Relaxed structures from a DFT study of Mo on Si's site at the C core of the basal 30° Shockley partial in SiC (P63mc)

They can include metastable forms and reference structures, such as a clean host or a free molecule. Learned potentials proposed many of the starting structures, and made any amorphous part.

The defect in the dipole's cell (C448MoSi447, charge -1, net moment 1 μB), relaxed in r2SCAN:
896
Lattice="19.1785 -20.1684 -0.681 18.2296 20.1684 0.7312 0 0 12.3107" pbc="T T T"
Si 20.819 -2.2 0.127
C 15.399 -0.337 0.065
C 17.266 -17.957 0.195
Si 20.832 -17.332 0.2
C 20.9 -5.354 0.239
Si 19.107 -4.73 0.225
C 19.057 -2.836 0.151
C 24.434 -2.799 0.182
Si 15.491 -2.224 0.183
Si 26.209 -2.136 0.195
C 15.549 -15.436 0.287
C 20.882 -15.44 0.252
Si 19.11 -14.809 0.262
C 19.138 -12.914 0.292
C 24.494 -12.918 0.316
Si 15.583 -12.29 0.325
Si 20.923 -12.288 0.293
C 15.593 -10.408 0.324
C 20.931 -10.397 0.303
Si 17.369 -9.774 0.302
Si 22.713 -9.76 0.324
C 17.365 -7.883 0.283
C 22.707 -7.859 0.317
Si 15.584 -7.265 0.298
Si 20.919 -7.244 0.282
C 15.568 -5.384 0.269
Si 13.787 -4.762 0.312
Si 24.474 -4.695 0.276
C 13.75 -2.879 0.268
C 13.804 -12.906 0.366
Si 26.284 -12.3 0.361
C 10.256 -10.393 0.431
C 26.285 -10.396 0.385
Si 12.037 -9.776 0.378
C 12.034 -7.898 0.359
Si 10.255 -7.285 0.423
Si 26.285 -7.209 0.392
C 10.251 -5.415 0.438
C 26.282 -5.297 0.358
Si 28.069 -9.765 0.45
C 28.066 -7.852 0.477
Si 8.468 -4.803 0.519
Si 29.896 -4.698 0.544
Si 10.223 -2.401 0.492
C 31.673 -5.349 0.598
C 8.454 -2.943 0.583
C 29.94 -2.801 0.604
C 3.221 -2.842 0.676
Si 5.004 -2.217 0.665
Si 31.753 -2.192 0.692
C 10.123 -0.608 0.662
C 5.076 -0.321 0.759
C 31.879 -0.297 0.839
Si 3.327 0.314 0.782
Si 8.572 0.279 0.789
Si 35.419 0.321 0.842
Si 30.141 0.344 0.911
C 3.42 2.206 0.879
C 8.809 2.153 1.007
C 30.201 2.242 1.026
Si 7.025 2.81 0.951
Si 33.737 2.845 0.963
C 7.072 4.704 1.001
Si 5.292 5.348 0.97
Si 28.479 2.971 1.142
Si 10.69 5.3 1.119
Si 32.015 5.373 1.071
C 10.686 7.218 1.122
C 12.489 4.681 1.245
C 28.489 4.827 1.164
Si 26.708 5.421 1.241
C 26.707 7.297 1.233
Si 12.47 7.853 1.201
Si 28.486 7.904 1.175
C 12.463 9.756 1.213
Si 24.926 10.4 1.232
C 24.929 12.281 1.23
Si 12.472 12.923 1.248
C 24.999 2.253 1.314
Si 12.501 2.758 1.315
C 17.863 4.725 1.349
C 23.181 4.753 1.319
Si 16.072 5.345 1.316
Si 21.402 5.372 1.338
C 16.051 7.244 1.277
C 21.383 7.265 1.307
Si 17.825 7.874 1.3
Si 23.152 7.897 1.285
C 17.817 9.765 1.291
C 23.149 9.777 1.269
Si 14.247 10.389 1.26
Si 19.596 10.399 1.294
C 14.253 12.292 1.282
C 19.604 12.293 1.304
Si 17.828 12.915 1.311
Si 23.16 12.911 1.276
C 17.853 14.805 1.344
C 23.176 14.794 1.31
Si 16.082 15.438 1.342
Si 21.413 15.434 1.345
Si 25.074 0.353 1.434
C 14.327 2.177 1.399
C 19.706 2.215 1.42
Si 17.913 2.833 1.415
Si 23.223 2.865 1.368
C 16.132 17.334 1.404
Si 17.923 17.964 1.423
C 23.345 -0.297 1.521
Si 19.807 0.319 1.525
C 17.999 19.859 1.502
C 18.064 -0.324 1.561
Si 14.431 0.273 1.572
C 19.926 -17.958 1.725
Si 18.163 -17.329 1.742
C 16.401 -2.853 1.723
C 21.734 -2.823 1.689
Si 18.152 -2.212 1.677
Si 23.502 -2.181 1.685
C 12.713 -0.403 1.7
C 18.211 -15.44 1.796
Si 16.444 -14.806 1.826
Si 21.785 -14.811 1.802
C 21.813 -12.912 1.831
Si 18.25 -12.291 1.836
C 18.26 -10.404 1.84
Si 20.038 -9.768 1.838
C 14.702 -7.894 1.847
C 20.033 -7.873 1.823
Si 18.249 -7.255 1.815
C 18.23 -5.369 1.777
C 23.584 -5.333 1.817
Si 16.444 -4.743 1.789
Si 21.784 -4.718 1.772
C 27.208 -2.72 1.815
Si 12.845 -2.252 1.816
C 16.469 -12.915 1.856
Si 12.923 -12.277 1.915
Si 23.602 -12.29 1.853
C 12.928 -10.403 1.908
C 23.608 -10.393 1.87
Si 14.705 -9.778 1.868
Si 25.392 -9.756 1.914
C 25.388 -7.844 1.92
Si 12.922 -7.281 1.886
Si 23.598 -7.229 1.86
C 12.912 -5.41 1.872
Si 27.192 -4.653 1.903
Si 9.364 -9.777 1.979
C 9.362 -7.903 1.969
Si 7.588 -7.283 2.035
Si 28.966 -7.222 2.033
Si 11.134 -4.804 1.977
C 11.108 -2.932 2.022
C 7.591 -5.414 2.067
C 28.976 -5.316 2.051
Si 5.835 -4.752 2.122
Si 29.052 -2.159 2.144
Si 32.582 -4.722 2.161
C 5.857 -2.861 2.188
C 32.632 -2.825 2.23
Si 7.636 -2.255 2.157
Si 2.348 -2.207 2.226
Si 34.431 -2.201 2.27
C 7.696 -0.356 2.301
C 2.417 -0.311 2.302
Si 0.665 0.319 2.322
Si 5.961 0.298 2.328
Si 27.635 0.55 2.347
C 34.518 -0.306 2.369
Si 32.761 0.329 2.405
Si 4.328 2.83 2.44
C 29.274 -0.293 2.456
C 6.098 2.19 2.459
C 32.843 2.219 2.498
C 4.382 4.722 2.493
Si 9.772 2.73 2.621
Si 31.091 2.861 2.567
C 9.785 4.652 2.627
C 31.123 4.749 2.616
Si 7.995 5.315 2.562
C 8.004 7.229 2.585
C 27.619 2.369 2.705
Si 29.368 5.418 2.695
C 29.375 7.293 2.705
Si 9.79 7.852 2.651
C 9.785 9.76 2.678
Si 11.568 10.394 2.743
Si 25.851 2.918 2.823
C 25.826 4.791 2.797
Si 13.389 5.323 2.783
Si 24.052 5.397 2.843
C 13.373 7.231 2.753
C 18.72 7.255 2.845
C 24.041 7.281 2.821
Si 15.152 7.863 2.804
Si 20.492 7.884 2.844
Si 25.816 7.903 2.779
C 15.143 9.759 2.804
C 20.485 9.77 2.831
C 25.814 9.776 2.763
Si 16.925 10.393 2.828
Si 22.262 10.403 2.813
C 11.569 12.303 2.772
C 16.932 12.291 2.845
C 22.268 12.291 2.818
Si 15.153 12.915 2.832
Si 20.496 12.916 2.844
C 11.596 2.122 2.866
C 22.358 2.23 2.925
Si 15.228 2.813 2.925
Si 20.576 2.847 2.945
C 15.187 4.709 2.853
C 20.527 4.736 2.888
Si 18.743 5.359 2.881
C 15.178 14.808 2.865
C 20.517 14.802 2.878
Si 18.75 15.436 2.894
C 26.055 -0.246 2.988
Si 22.448 0.335 3.04
C 17.037 2.203 2.961
C 18.794 17.33 2.952
C 15.421 -0.341 3.112
C 20.706 -0.312 3.083
Si 17.154 0.306 3.075
C 19.058 -2.837 3.23
Si 20.818 -2.199 3.206
Si 11.797 0.22 3.232
C 17.266 -17.957 3.272
Si 20.827 -17.33 3.278
C 20.88 -15.439 3.331
Si 19.109 -14.808 3.34
C 15.574 -5.388 3.345
C 20.9 -5.355 3.318
Si 19.108 -4.73 3.304
C 13.764 -2.894 3.337
C 24.451 -2.786 3.258
Si 15.5 -2.227 3.251
Si 26.237 -2.117 3.279
C 15.55 -15.436 3.364
C 13.805 -12.907 3.443
C 19.137 -12.913 3.37
C 24.496 -12.92 3.393
Si 15.584 -12.291 3.403
Si 20.922 -12.288 3.371
C 15.594 -10.41 3.402
C 20.931 -10.398 3.381
Si 17.37 -9.775 3.38
Si 22.713 -9.762 3.402
C 12.035 -7.904 3.437
C 17.367 -7.885 3.36
C 22.707 -7.861 3.395
Si 15.588 -7.268 3.376
Si 20.919 -7.244 3.361
C 26.284 -5.297 3.434
Si 13.794 -4.773 3.388
Si 24.48 -4.688 3.353
C 10.255 -10.394 3.51
C 26.286 -10.4 3.462
Si 12.037 -9.781 3.455
Si 28.07 -9.766 3.527
Si 10.251 -7.3 3.499
Si 26.285 -7.209 3.468
C 10.246 -5.441 3.514
C 28.067 -7.852 3.553
Si 8.478 -4.797 3.6
Si 29.894 -4.699 3.626
Si 10.237 -2.337 3.615
C 31.673 -5.349 3.676
C 8.472 -2.923 3.667
C 29.936 -2.803 3.694
Si 4.988 -2.219 3.743
C 3.211 -2.845 3.752
Si 31.749 -2.187 3.776
C 5.041 -0.324 3.834
C 31.859 -0.293 3.936
Si 3.305 0.315 3.858
Si 8.576 0.256 3.879
Si 35.42 0.321 3.92
Si 30.102 0.352 4.007
C 3.413 2.207 3.958
Si 7.028 2.804 4.031
Si 33.737 2.845 4.041
Si 5.295 5.346 4.047
C 10.212 -0.519 4.14
C 8.804 2.138 4.091
C 30.203 2.24 4.111
C 7.076 4.699 4.079
Si 32.016 5.373 4.148
Si 7.109 7.863 4.119
Si 28.473 2.928 4.229
C 28.484 4.802 4.246
Si 10.697 5.297 4.192
C 10.689 7.215 4.198
C 12.5 4.686 4.313
Si 26.71 5.415 4.319
C 26.707 7.293 4.311
Si 12.472 7.853 4.276
Si 28.485 7.905 4.253
C 12.464 9.756 4.29
C 23.148 9.775 4.347
Si 14.248 10.389 4.337
Si 24.925 10.398 4.311
C 24.927 12.277 4.312
Si 12.472 12.923 4.326
C 24.998 2.262 4.388
Si 12.532 2.784 4.392
Si 23.223 2.866 4.443
C 17.864 4.724 4.426
C 23.181 4.754 4.397
Si 16.073 5.344 4.391
Si 21.402 5.373 4.415
C 16.051 7.244 4.353
C 21.382 7.265 4.385
Si 17.826 7.874 4.377
Si 23.152 7.896 4.362
C 17.817 9.765 4.369
Si 19.596 10.399 4.372
C 14.253 12.292 4.36
C 19.604 12.292 4.382
Si 17.828 12.915 4.389
Si 23.159 12.909 4.355
C 17.853 14.805 4.423
C 23.171 14.79 4.389
Si 16.082 15.438 4.42
Si 21.409 15.432 4.423
Si 25.114 0.37 4.495
C 14.357 2.186 4.473
C 19.707 2.215 4.498
Si 17.914 2.833 4.491
C 16.132 17.333 4.481
Si 17.922 17.964 4.502
C 18.058 -0.322 4.64
C 23.366 -0.288 4.582
Si 14.54 0.286 4.631
Si 19.804 0.319 4.604
C 17.999 19.859 4.581
C 12.85 -0.378 4.715
C 19.925 -17.958 4.804
Si 18.162 -17.329 4.821
Si 21.786 -4.716 4.848
C 16.399 -2.851 4.801
C 21.738 -2.82 4.764
Si 18.152 -2.211 4.755
Si 23.507 -2.173 4.758
C 18.211 -15.44 4.874
Si 16.443 -14.806 4.904
Si 21.785 -14.81 4.879
C 16.468 -12.915 4.935
C 21.814 -12.912 4.908
Si 18.249 -12.291 4.914
Si 23.604 -12.292 4.931
C 18.26 -10.404 4.919
C 23.609 -10.394 4.948
Si 14.708 -9.781 4.946
Si 20.038 -9.768 4.917
C 14.708 -7.901 4.925
C 20.032 -7.873 4.902
Si 18.249 -7.255 4.893
Si 23.599 -7.229 4.936
C 12.932 -5.432 4.946
C 18.23 -5.368 4.855
C 23.585 -5.334 4.892
Si 16.444 -4.742 4.867
C 27.199 -2.73 4.896
Si 12.883 -2.269 4.871
Si 12.923 -12.277 4.993
C 12.929 -10.403 4.987
Si 25.393 -9.758 4.991
C 25.389 -7.845 4.997
Si 12.931 -7.294 4.963
Si 11.158 -4.845 5.031
Si 27.19 -4.656 4.981
C 11.174 -3.017 5.04
Si 9.364 -9.775 5.06
C 9.362 -7.901 5.052
Si 7.589 -7.278 5.113
Si 28.965 -7.224 5.111
C 7.591 -5.406 5.142
C 28.974 -5.32 5.13
Si 5.831 -4.754 5.198
Si 32.584 -4.723 5.238
Si 7.607 -2.249 5.225
Si 29.023 -2.147 5.223
C 5.843 -2.868 5.261
C 32.637 -2.828 5.306
Si 2.349 -2.207 5.307
Si 34.434 -2.201 5.347
C 7.61 -0.358 5.337
C 2.417 -0.312 5.388
C 34.526 -0.306 5.445
Si 0.664 0.319 5.404
Si 5.922 0.303 5.394
C 29.162 -0.262 5.517
Si 32.773 0.33 5.474
C 6.093 2.191 5.535
Si 4.328 2.833 5.518
C 32.846 2.22 5.575
Si 31.095 2.863 5.642
C 4.383 4.723 5.57
Si 8.002 5.311 5.638
Si 9.799 2.734 5.684
C 9.795 4.654 5.699
C 31.124 4.75 5.693
C 8.006 7.225 5.663
Si 9.792 7.851 5.728
C 27.59 2.373 5.778
Si 29.37 5.42 5.765
C 13.374 7.233 5.829
C 29.376 7.294 5.78
C 9.786 9.759 5.755
C 25.814 9.776 5.842
Si 11.569 10.394 5.82
C 11.569 12.302 5.849
C 10.249 -0.517 5.909
C 11.642 2.154 5.926
Si 25.836 2.929 5.899
C 15.19 4.713 5.932
C 25.82 4.797 5.877
Si 13.392 5.327 5.861
Si 24.049 5.4 5.921
C 18.72 7.255 5.923
C 24.04 7.283 5.899
Si 15.152 7.864 5.881
Si 20.492 7.884 5.922
Si 25.815 7.903 5.856
C 15.143 9.759 5.881
C 20.485 9.77 5.909
Si 16.925 10.393 5.906
Si 22.262 10.403 5.891
C 16.932 12.291 5.922
C 22.268 12.291 5.897
Si 15.153 12.915 5.909
Si 20.496 12.916 5.923
C 15.179 14.807 5.942
C 25.949 -0.284 6.045
C 17.042 2.205 6.042
C 22.361 2.23 6.003
Si 15.239 2.82 6.007
Si 20.578 2.846 6.023
C 20.527 4.736 5.965
Si 18.743 5.359 5.959
C 20.517 14.802 5.958
Si 18.75 15.437 5.972
C 18.793 17.331 6.032
Si 22.46 0.336 6.109
Si 27.59 0.554 6.141
C 15.422 -0.336 6.207
C 20.714 -0.311 6.158
Si 11.886 0.26 6.155
Si 17.159 0.308 6.164
C 19.06 -2.836 6.307
C 24.434 -2.799 6.337
Si 15.503 -2.224 6.333
Si 20.821 -2.199 6.283
C 17.265 -17.957 6.352
Si 20.83 -17.331 6.356
C 15.549 -15.436 6.443
C 20.882 -15.44 6.408
Si 19.11 -14.809 6.418
C 19.138 -12.914 6.448
Si 20.923 -12.289 6.448
C 17.365 -7.883 6.439
Si 20.92 -7.244 6.438
C 15.571 -5.384 6.423
C 20.901 -5.354 6.395
Si 19.109 -4.73 6.381
Si 24.474 -4.695 6.432
C 13.761 -2.876 6.416
Si 26.209 -2.136 6.35
C 13.804 -12.906 6.522
C 24.499 -12.924 6.471
Si 15.583 -12.29 6.482
C 15.593 -10.408 6.482
C 20.932 -10.398 6.458
C 26.286 -10.4 6.539
Si 12.036 -9.778 6.534
Si 17.369 -9.774 6.458
Si 22.713 -9.761 6.479
C 12.033 -7.901 6.514
C 22.707 -7.86 6.472
Si 15.585 -7.265 6.453
Si 26.285 -7.209 6.546
C 26.282 -5.297 6.513
Si 13.79 -4.763 6.463
Si 10.264 -2.318 6.512
C 10.256 -10.394 6.589
Si 28.07 -9.766 6.604
C 28.066 -7.853 6.631
Si 10.254 -7.287 6.581
C 10.252 -5.42 6.589
Si 8.485 -4.779 6.668
Si 29.896 -4.698 6.699
C 8.493 -2.903 6.715
C 31.673 -5.35 6.753
C 3.218 -2.844 6.833
C 29.94 -2.801 6.759
Si 4.998 -2.218 6.824
Si 31.754 -2.192 6.847
Si 8.671 0.241 6.786
C 5.056 -0.324 6.922
Si 3.316 0.314 6.945
C 31.879 -0.297 6.995
Si 35.418 0.321 7
C 3.417 2.206 7.036
Si 30.141 0.344 7.067
C 8.848 2.117 7.147
Si 7.05 2.787 7.1
Si 33.737 2.845 7.12
Si 5.301 5.339 7.123
C 30.201 2.242 7.182
C 7.087 4.688 7.153
Si 32.015 5.373 7.227
Si 7.11 7.862 7.196
Si 28.479 2.971 7.298
C 28.489 4.826 7.32
Si 10.698 5.3 7.271
C 10.689 7.218 7.276
Si 28.486 7.903 7.331
C 12.502 4.696 7.392
Si 26.708 5.42 7.396
C 16.051 7.246 7.432
C 26.707 7.296 7.389
Si 12.472 7.855 7.353
Si 23.152 7.897 7.44
C 12.464 9.757 7.367
C 17.817 9.765 7.447
C 23.149 9.777 7.425
Si 14.248 10.39 7.414
Si 19.596 10.399 7.45
Si 24.926 10.401 7.389
C 14.253 12.292 7.438
C 24.929 12.282 7.39
Si 12.473 12.923 7.403
Si 23.16 12.911 7.434
C 24.998 2.253 7.469
Si 12.536 2.797 7.47
Si 23.222 2.865 7.524
C 17.864 4.725 7.505
C 23.181 4.753 7.476
Si 16.073 5.347 7.472
Si 21.402 5.372 7.494
C 21.383 7.265 7.463
Si 17.826 7.875 7.455
C 19.603 12.293 7.461
Si 17.828 12.915 7.467
C 17.852 14.805 7.501
C 23.175 14.793 7.469
Si 16.081 15.438 7.498
Si 21.412 15.433 7.502
Si 25.074 0.353 7.59
C 14.354 2.192 7.551
C 19.708 2.216 7.576
Si 17.916 2.834 7.571
C 16.131 17.334 7.561
Si 17.921 17.964 7.581
C 18.068 -0.322 7.717
C 23.345 -0.297 7.678
Si 14.487 0.295 7.71
Si 19.811 0.32 7.681
C 17.997 19.859 7.662
C 21.734 -2.822 7.846
Si 18.155 -2.211 7.833
Si 23.503 -2.181 7.841
C 12.736 -0.352 7.751
C 19.927 -17.959 7.882
Si 18.164 -17.329 7.899
C 18.231 -5.368 7.932
Si 16.445 -4.742 7.944
Si 21.784 -4.717 7.928
C 16.403 -2.851 7.878
Si 12.85 -2.238 7.941
C 18.212 -15.44 7.951
Si 16.444 -14.806 7.982
Si 21.789 -14.814 7.955
C 16.469 -12.915 8.012
C 21.815 -12.914 7.985
Si 18.25 -12.291 7.991
Si 23.604 -12.292 8.007
C 18.26 -10.404 7.996
C 23.608 -10.394 8.024
Si 14.703 -9.774 8.023
Si 20.038 -9.768 7.994
C 14.698 -7.888 8.002
C 20.033 -7.873 7.979
Si 12.916 -7.272 8.038
Si 18.249 -7.254 7.971
Si 23.598 -7.229 8.015
C 12.902 -5.395 8.018
C 23.584 -5.333 7.973
C 27.208 -2.72 7.97
Si 12.923 -12.276 8.072
C 12.927 -10.401 8.065
Si 9.365 -9.771 8.137
Si 25.392 -9.757 8.068
C 9.364 -7.896 8.128
C 25.388 -7.845 8.074
Si 11.128 -4.755 8.104
Si 27.192 -4.653 8.058
C 11.097 -2.853 8.107
Si 7.593 -7.268 8.189
Si 28.966 -7.222 8.188
C 7.603 -5.392 8.218
C 28.976 -5.316 8.206
Si 5.843 -4.744 8.274
Si 32.582 -4.722 8.317
C 5.878 -2.855 8.335
Si 7.667 -2.239 8.296
Si 29.052 -2.159 8.3
C 32.632 -2.825 8.385
Si 2.352 -2.207 8.384
Si 34.431 -2.201 8.426
C 7.784 -0.353 8.375
Si 6.018 0.291 8.447
C 2.421 -0.312 8.466
C 34.517 -0.306 8.527
Si 0.668 0.319 8.482
Si 27.635 0.55 8.503
C 29.274 -0.293 8.611
Si 32.76 0.329 8.561
C 6.115 2.183 8.605
Si 4.34 2.823 8.59
C 4.388 4.718 8.645
C 32.842 2.218 8.654
Si 31.09 2.861 8.723
Si 8 5.312 8.716
C 8.005 7.227 8.741
Si 9.795 2.725 8.763
C 9.791 4.653 8.776
C 31.123 4.749 8.772
Si 9.79 7.853 8.805
C 9.785 9.76 8.832
C 27.619 2.369 8.861
Si 13.392 5.338 8.938
Si 29.368 5.418 8.851
C 13.374 7.239 8.907
C 29.375 7.294 8.862
Si 25.817 7.904 8.935
C 25.815 9.777 8.919
Si 11.569 10.394 8.898
C 11.569 12.303 8.927
C 11.636 2.162 8.993
Si 25.851 2.918 8.979
C 15.188 4.714 9.011
C 20.526 4.736 9.044
C 25.826 4.791 8.953
Si 18.742 5.359 9.038
Si 24.052 5.397 8.999
C 18.72 7.255 9.001
C 24.042 7.282 8.977
Si 15.153 7.867 8.96
Si 20.492 7.884 9
C 15.144 9.761 8.959
C 20.485 9.771 8.987
Si 16.925 10.394 8.984
Si 22.262 10.404 8.969
C 16.932 12.292 9
C 22.268 12.292 8.975
Si 15.153 12.915 8.987
Si 20.496 12.916 9.001
C 15.178 14.808 9.021
C 20.518 14.803 9.035
C 26.055 -0.247 9.144
C 17.038 2.205 9.12
C 22.357 2.23 9.082
Si 15.233 2.819 9.09
Si 20.575 2.847 9.102
Si 18.751 15.437 9.05
C 18.796 17.331 9.109
C 20.704 -0.311 9.241
Si 17.155 0.308 9.231
Si 22.447 0.335 9.197
C 15.417 -0.336 9.262
Si 11.843 0.264 9.279
C 17.266 -17.957 9.428
Si 20.835 -17.334 9.432
C 19.055 -2.835 9.387
C 24.451 -2.786 9.414
Si 15.494 -2.226 9.403
Si 20.817 -2.199 9.363
Si 26.237 -2.117 9.434
C 15.55 -15.436 9.52
C 20.884 -15.442 9.485
Si 19.111 -14.81 9.495
C 19.139 -12.915 9.525
C 24.494 -12.918 9.548
Si 20.923 -12.289 9.525
C 20.932 -10.398 9.536
Si 17.37 -9.774 9.535
C 17.365 -7.884 9.515
C 22.706 -7.861 9.55
Si 15.585 -7.265 9.53
Si 20.919 -7.244 9.516
C 15.57 -5.386 9.498
C 20.899 -5.354 9.474
Si 13.789 -4.769 9.531
Si 19.107 -4.729 9.46
Si 24.48 -4.688 9.509
C 13.755 -2.896 9.468
C 13.805 -12.906 9.599
Si 15.584 -12.289 9.558
Si 26.285 -12.301 9.591
C 15.592 -10.406 9.557
C 26.285 -10.396 9.615
Si 12.036 -9.773 9.61
Si 22.713 -9.762 9.556
C 12.034 -7.893 9.591
Si 26.285 -7.209 9.623
C 26.284 -5.297 9.589
C 10.256 -10.391 9.665
Si 28.07 -9.765 9.682
C 28.067 -7.852 9.708
Si 10.257 -7.274 9.651
C 10.257 -5.401 9.66
Si 10.265 -2.234 9.733
C 31.673 -5.35 9.831
Si 8.491 -4.763 9.753
Si 29.894 -4.699 9.782
C 8.502 -2.885 9.818
C 29.936 -2.803 9.85
C 3.226 -2.841 9.906
Si 5.012 -2.216 9.893
Si 31.748 -2.187 9.932
C 10.316 -0.41 9.91
C 5.098 -0.322 9.976
Si 3.339 0.313 10.009
Si 8.674 0.275 9.989
C 31.858 -0.293 10.091
Si 35.421 0.321 10.076
C 3.425 2.204 10.11
Si 30.101 0.352 10.162
C 8.809 2.163 10.232
Si 7.035 2.807 10.176
Si 33.737 2.845 10.196
C 7.074 4.705 10.231
Si 5.295 5.347 10.199
C 30.203 2.24 10.266
Si 10.689 5.307 10.348
Si 32.016 5.373 10.304
Si 28.473 2.928 10.384
C 28.484 4.802 10.401
C 10.686 7.222 10.353
Si 12.471 7.854 10.433
Si 28.486 7.907 10.408
C 12.464 9.757 10.446
C 24.998 2.262 10.543
Si 12.518 2.821 10.529
C 12.498 4.712 10.465
Si 26.711 5.415 10.474
C 16.049 7.245 10.511
C 21.383 7.265 10.54
C 26.708 7.294 10.466
Si 17.825 7.874 10.533
Si 23.152 7.898 10.517
C 17.817 9.765 10.525
C 23.149 9.777 10.502
Si 14.248 10.39 10.493
Si 19.596 10.399 10.527
Si 24.926 10.402 10.464
C 14.253 12.292 10.516
C 19.603 12.293 10.538
C 24.929 12.282 10.462
Si 12.472 12.923 10.481
Si 17.828 12.915 10.545
Si 23.161 12.913 10.509
C 23.178 14.796 10.542
C 14.342 2.188 10.632
Si 23.223 2.866 10.599
C 17.862 4.724 10.584
C 23.181 4.754 10.552
Si 16.07 5.345 10.551
Si 21.402 5.373 10.571
C 17.853 14.805 10.578
Si 16.082 15.438 10.575
Si 21.415 15.435 10.578
C 16.132 17.333 10.637
C 23.366 -0.288 10.738
Si 25.113 0.37 10.651
C 19.704 2.215 10.655
Si 17.911 2.833 10.651
Si 17.923 17.964 10.657
C 18 19.859 10.738
C 12.878 -0.445 10.752
C 18.047 -0.322 10.799
Si 14.528 0.283 10.799
Si 19.798 0.319 10.762
C 21.738 -2.82 10.92
Si 18.145 -2.21 10.911
Si 23.507 -2.173 10.913
C 19.93 -17.96 10.958
Si 18.165 -17.33 10.975
C 18.212 -15.441 11.029
Si 21.787 -14.811 11.034
Si 18.247 -7.254 11.048
C 18.226 -5.367 11.01
C 23.585 -5.333 11.047
Si 16.439 -4.741 11.022
Si 21.786 -4.716 11.004
C 16.389 -2.848 10.957
Si 12.883 -2.279 11.019
Si 16.444 -14.807 11.059
C 16.469 -12.915 11.089
C 21.814 -12.913 11.063
Si 12.923 -12.275 11.148
Si 18.25 -12.291 11.069
Si 23.602 -12.29 11.085
C 12.928 -10.399 11.141
C 18.26 -10.404 11.073
C 23.608 -10.392 11.102
Si 14.705 -9.777 11.101
Si 20.038 -9.768 11.071
Si 25.392 -9.756 11.146
C 14.703 -7.893 11.08
C 20.031 -7.873 11.057
Si 12.925 -7.278 11.118
Si 23.598 -7.229 11.091
C 12.92 -5.408 11.1
Si 27.189 -4.657 11.136
C 27.199 -2.73 11.051
Si 9.366 -9.769 11.212
C 9.366 -7.89 11.201
C 25.389 -7.844 11.152
Si 11.145 -4.798 11.19
C 11.138 -2.938 11.222
Si 7.591 -7.274 11.261
Si 28.965 -7.224 11.267
C 7.595 -5.404 11.288
C 28.974 -5.32 11.285
Si 5.838 -4.747 11.351
Si 32.584 -4.723 11.393
C 5.863 -2.858 11.416
Si 7.641 -2.238 11.384
Si 29.023 -2.147 11.379
C 32.637 -2.828 11.461
Si 2.357 -2.207 11.459
Si 34.434 -2.201 11.502
C 2.434 -0.312 11.536
C 7.71 -0.343 11.502
Si 5.981 0.301 11.543
C 34.525 -0.307 11.6
Si 0.674 0.318 11.556
Si 32.773 0.33 11.629
C 29.162 -0.262 11.672
C 6.104 2.193 11.687
C 32.846 2.22 11.731
Si 4.335 2.83 11.67
C 4.384 4.723 11.724
Si 9.74 2.784 11.826
Si 31.095 2.863 11.797
C 31.125 4.75 11.848
Si 7.984 5.332 11.794
C 7.997 7.24 11.819
C 27.59 2.373 11.934
C 9.764 4.691 11.857
Si 29.37 5.42 11.92
C 29.376 7.295 11.935
Si 9.788 7.853 11.885
C 9.785 9.761 11.911
C 11.558 2.279 12.044
C 25.821 4.798 12.032
Si 13.385 5.324 12.025
C 13.371 7.232 11.989
Si 15.15 7.864 12.038
Si 25.817 7.905 12.011
C 15.143 9.759 12.037
C 25.816 9.779 11.995
Si 11.568 10.394 11.976
Si 22.262 10.404 12.046
C 11.569 12.302 12.005
Mo 11.522 0.224 12.146
Si 25.836 2.929 12.054
C 15.184 4.71 12.091
C 20.527 4.736 12.121
Si 18.743 5.359 12.115
Si 24.049 5.401 12.076
C 18.72 7.255 12.078
C 24.041 7.285 12.054
Si 20.492 7.884 12.077
C 20.486 9.771 12.064
Si 16.924 10.393 12.061
C 16.932 12.291 12.078
C 22.269 12.293 12.051
Si 15.153 12.915 12.065
Si 20.497 12.917 12.078
C 15.179 14.807 12.098
C 20.519 14.804 12.111
Si 18.752 15.437 12.127
C 25.949 -0.284 12.2
C 17.031 2.204 12.2
C 22.361 2.23 12.158
Si 15.221 2.813 12.17
Si 20.577 2.846 12.178
C 18.799 17.332 12.186
C 20.711 -0.312 12.313
Si 17.141 0.307 12.327
Si 22.458 0.336 12.264
Si 27.59 0.554 12.297
